Calculated properties

Compound  Symmetry  Method  Remark  Excess enthalpy over a mechanical mixture of I41md NbP and I41md TaP [meV per atom]
monoclinic Ta3NbP4  C2  DFT-PBEsol  doubtful: it includes the strain energy of another functional's geometry  -1.345
monoclinic TaNbP2  Pc  SCAN  doubtful: it includes the strain energy of another functional's geometry  -0.768
monoclinic TaNb3P4  C2  hybrid DFT (HSE06)  doubtful: it includes the strain energy of another functional's geometry  -0.961